First-principles data

## CaAu2In2, (100) thin film, ≈9-Å-thick layer with the outermost In substituted by Sn, indices in the ordered crystal's lattice basis
DFT-PBEsol results
work function: 4.1 eV

## NbMo2Pt in Ama2, (110) surface, 10.2 Å film
r2SCAN+SOC results
work function: 4.3 eV

## Pt4Ni3Ga in I4/mmm, (100) surface, 3.8 Å film
DFT-PBEsol results
work function: 5.3 eV

## V2Te3 in C2/m, sheet, 2 layers
HSE06+D3(BJ) results
work function: 4.7 eV